We ran HSE on W substituting for Mo in TaNbMo2 [P4/mmm] (25% W) and found that its mean density of states in a window of roughly ±0.4 eV centred on EF is 0.615 states/eV per atom.
When tetragonal TiCuAl4 [I4/mmm, tetragonal] is calculated with HSE, the mean density of states in a window of roughly ±0.4 eV centred on EF is 0.559 states/eV per atom.
We ran HSE on tetragonal Rh3Cu [I4/mmm, tetragonal] and found that its mean density of states in a window of roughly ±0.4 eV centred on EF is 0.884 states/eV per atom.
When orthorhombic La2RhGe [Amm2, orthorhombic] is calculated with vdW-DF3-opt2, the mean density of states in a window of roughly ±0.4 eV centred on EF is 0.826 states/eV per atom.